Within hybrid DFT (HSE06), β′-molybdic oxide (space group P2_1/c) is found to have a double refraction at 193 nm calculated from HSE06 hybrid-functional bands of 0.837 and a HSE06 refractive index at 193 nm of 1.73.